{"compound": "CsAg2F7", "space_group": "C2/c", "method": "DFT-r2SCAN", "mass density [g/cm^3]": 4.51, "energy relative to competing phases [meV per atom]": 18, "cohesive energy per atom [eV/atom]": 2.87}
{"compound": "tetragonal MgLi2Ge5", "space_group": "I-42d", "method": "DFT-r2SCAN", "formation energy per atom [eV/atom]": -0.15}
{"compound": "hexagonal Ru3Zr3SiAs2", "space_group": "P-62m", "method": "DFT-r2SCAN", "formation energy per atom [eV/atom]": -1.02}
{"compound": "tetragonal InBr2", "space_group": "I-4", "method": "DFT-r2SCAN", "formation energy per atom [eV/atom]": -0.89}